r²SCAN+rVV10 run on CaHAsO4·2H2O in Cc, no. 9 finished: conduction-band effective mass = 0.53 mₑ